At the DFT-PBE level, MnCoB2 (space group I-4m2) shows a density of states N(E) averaged over approximately E_F ± 0.2 eV of 0.623 states/eV per atom, a spin polarization near E_F of 27.46 % and a maximum site-projected spin moment of 1.679 Bohr magnetons.
At the DFT-PBEsol level, Au1 Li1 Sn2 (space group P-3m1) (ε_[0001] = -1%, uniaxial) shows a density of states N(E) averaged over approximately E_F ± 0.2 eV of 0.351 states/eV per atom, a Fermi velocity averaged over the Fermi surface of 9.900 10⁵ m/s, an E_strain of 0.419 meV atom⁻¹ and a tension-positive uniaxial stress of -0.617 GPa.
At the DFT-r2SCAN level, As1 C2 Cl1 Co4 (space group P-6m2) (8 GPa) shows a density of states N(E) averaged over approximately E_F ± 0.2 eV of 0.375 states/eV per atom.
According to DFT (LDA), ZrWSe5 (space group I4mm) (at 6 GPa) (remark: doubtful) has a density of states N(E) averaged over approximately E_F ± 0.2 eV of 0.532 states/eV per atom.